DFT results

Crystal  Case  Theory  Remark  Transition-state energy relative to the separated reactants [eV]  Activation barrier from the adsorbed state [eV]
HfO$_2$($\bar{1}$11) (monoclinic, hydroxylated, terminal OH 2.3/nm², bridging OH 2.3/nm²)  reaction O-[C3H9Si]* + Hf(NMe2)4 → O-Hf(NMe2)3* + [C3H9Si]NMe2 (Hf(NMe2)4 = tetrakis(dimethylamido)hafnium) at a full inhibitor layer of (dimethylamino)trimethylsilane (bound by SiMe3(NMe2) + H* → SiC3H9* + C2H7N; 3.1 per nm²), lateral cell area: 1.31 nm²  r2SCAN+rVV10  not checked against measurements; from a constrained structure, not a true saddle  2.70  3.36
bare ruthenium(0001)  reaction Ru(tmm)(CO)3 → Ru(tmm)(CO)3* (between the inhibitors; Ru(tmm)(CO)3 = tricarbonyl(trimethylenemethane)ruthenium) at a full inhibitor layer of FC6H4NH2 (bound by FC6H4NH2 → C6H5NF* + ½ H2; 2.5 per nm²), less one molecule per cell,, lateral cell area: 1.57 nm²  r2SCAN+rVV10  not checked against measurements; the top may be a constrained point on the way into the layer  -0.23  0.33